Calculated properties

Crystal  Symmetry  Theory  Energy of mixing from TaNbN2 and TaVN2 in the P321 structure [meV/atom]
ordered Ta₁.₅Nb₀.₅VN₃  P321  PBEsol  19.30